PBEsol predicts that MnS (space group R-3m, No. 166) has a hole effective mass (harmonic mean over directions) of 0.215 mₑ and a largest single-site spin moment (m_max) of 3.935 μ_B. Experimentally, MnS (α, Fm-3m) has an ordered moment of 5 μB (for Mn, low temperature, neutron diffraction).
PBEsol gives HfZrSn2Se8 (space group C2, No. 5) (ε_biax = -3% in the (010) plane) (remark: doubtful) a hole effective mass (harmonic mean over directions) of 0.642 mₑ.
PBEsol predicts that Ba2BeO3 (space group Cmce, No. 64) (remark: doubtful) has a hole effective mass (harmonic mean over directions) of 1.465 mₑ.
PBEsol gives ZrTiO4 (space group P-4m2) (at 2.5 GPa) (remark: doubtful) a hole effective mass (harmonic mean over directions) of 1.528 mₑ.
SCAN predicts that SnSi6Ge7 (space group R3, No. 146) (ε_biax = -0.8% in the (0001) plane) (remark: doubtful: the result may have an error that comes from the set-up or the analysis) has a hole effective mass (harmonic mean over directions) of 0.154 mₑ.
LDA predicts that Cd2HgF6 (space group P-3m1, No. 164) (ε_biax = +1.5% in the (0001) plane) (remark: doubtful) has a hole effective mass (harmonic mean over directions) of 7.369 mₑ.
PBEsol gives HfSi3O8 (space group C2) (remark: doubtful) a hole effective mass (harmonic mean over directions) of 3.400 mₑ.
rVV10 gives WMo3SeTe7 (space group P3m1, No. 156) (ε_biax = -0.75% in the (0001) plane) a hole effective mass (harmonic mean over directions) of 1.438 mₑ, an energy relative to the unstrained structure of 1.322 meV/atom and an average in-plane normal stress (+ tensile, − compressive) of -1.107 GPa.
r²SCAN predicts that a 2D form of TiSn2S4Se2 has a hole effective mass (harmonic mean over directions) of 0.330 mₑ.
r²SCAN gives Mg2CdGe3O6 (space group Cm, No. 8) (remark: doubtful) a hole effective mass (harmonic mean over directions) of 1.690 mₑ.
PBE predicts that Sc3InN4 (space group Cmmm) (+1% uniaxial strain along [001]) has a hole effective mass (harmonic mean over directions) of 0.416 mₑ, an energy relative to the unstrained structure of 1.194 meV/atom and a stress along the uniaxial loading direction (positive for tension) of 3.361 GPa.
r²SCAN gives Hf3S4Se2 (space group P-3m1, No. 164) a hole effective mass (harmonic mean over directions) of 0.349 mₑ.
PBE gives SrCaTiO4 (space group I4mm, No. 107) (ε_biax = -3% in the (001) plane) (remark: doubtful) a hole effective mass (harmonic mean over directions) of 1.543 mₑ.
LDA predicts that ordered GaP0.5As0.5 (space group Cmm2, No. 35) (uniaxially strained by -1% along [100]) has a hole effective mass (harmonic mean over directions) of 0.139 mₑ.
PBEsol gives InGaAl2N4 (space group Cm, No. 8) (ε_biax = -1% in the (001) plane) a hole effective mass (harmonic mean over directions) of 0.553 mₑ, an energy relative to the unstrained structure of 2.492 meV/atom and an average in-plane normal stress (+ tensile, − compressive) of -3.276 GPa.
r²SCAN gives hexagonal BN (ε_biax = -2.4% in the (0001) plane) (remark: doubtful) a hole effective mass (harmonic mean over directions) of 0.941 mₑ.
PBE+D3(BJ) gives B2NP (space group P-6m2, No. 187) a hole effective mass (harmonic mean over directions) of 0.107 mₑ.
rev-vdW-DF2 gives ordered W0.25Mo0.75O3 (space group Pm, No. 6) (ε_biax = +1.5% in the (001) plane) a hole effective mass (harmonic mean over directions) of 1.808 mₑ, an energy relative to the unstrained structure of 4.258 meV/atom and an average in-plane normal stress (+ tensile, − compressive) of 3.543 GPa.
RPBE predicts that rhombohedral BaTiO3 (ε_biax = +1.6% in the (10-10) plane) (remark: doubtful) has a hole effective mass (harmonic mean over directions) of 1.611 mₑ.
PBEsol+D3 predicts that SnGe2SiO8 (space group C2/m) (+1% biaxial strain in the (001) plane) has a hole effective mass (harmonic mean over directions) of 1.399 mₑ.
LDA gives CdAl4As4S (space group R3m, No. 160) a hole effective mass (harmonic mean over directions) of 0.263 mₑ.
PBE predicts that hexagonal CrSi2 (uniaxially strained by +1.2% along [0001]) has a hole effective mass (harmonic mean over directions) of 1.115 mₑ, an energy relative to the unstrained structure of 1.817 meV/atom and a stress along the uniaxial loading direction (positive for tension) of 4.182 GPa. Measurements on unstrained CrSi2 (C40, P6222) find a hole mass of 5 m_e (density-of-states, approximate).
PBE predicts that La4Y2O9 (space group C2/m, No. 12) (ε_biax = +1% in the (001) plane) (remark: doubtful) has a hole effective mass (harmonic mean over directions) of 1.476 mₑ.
PBEsol predicts that AlHf2TaO8 (space group I-4, No. 82) (remark: doubtful) has a hole effective mass (harmonic mean over directions) of 1.799 mₑ.
PBEsol gives a 2D form of GaSe (at the lattice parameters of GaS) a hole effective mass (harmonic mean over directions) of 0.243 mₑ.
PBE predicts that Sc2GaAlO6 (space group P-6m2) has a hole effective mass (harmonic mean over directions) of 1.163 mₑ.
PBEsol gives Sc5GaN6 (space group C2/m, No. 12) (at the lattice parameters of Sc5InN6) (remark: doubtful: the gap is so narrow that the bands may be inverted) a hole effective mass (harmonic mean over directions) of 0.358 mₑ.
PBE+D3(BJ) predicts that Sn2S3Se (space group Cm) (+2.4% biaxial strain in the (100) plane) has a hole effective mass (harmonic mean over directions) of 0.648 mₑ, an energy relative to the unstrained structure of 10.78 meV/atom and an average in-plane normal stress (+ tensile, − compressive) of 2.995 GPa.
r²SCAN predicts that AlF3 (space group Pm-3m) (remark: doubtful) has a hole effective mass (harmonic mean over directions) of 2.586 mₑ.
PBE+D3 predicts that Ba3Ge2 (space group P4_32_12, No. 96) (remark: doubtful) has a hole effective mass (harmonic mean over directions) of 1.016 mₑ.
PBE gives ordered Cs0.5Na0.5F (space group P4/mmm, No. 123) (remark: doubtful) a hole effective mass (harmonic mean over directions) of 1.512 mₑ.
r²SCAN predicts that InAl2P2As (space group Imm2, No. 44) (remark: doubtful) has a hole effective mass (harmonic mean over directions) of 0.537 mₑ.